First-principles data

Compound; Space group; Case; Theory; Magnetic-ion character at the poorer band edge in DMFT, set to 0 if gapless or if a wide band determines the gap [%]
AgMnF3; R-3c, No. 167; double counting: following, kelvin: 600; PBEsol+DMFT at 600 K; 0.0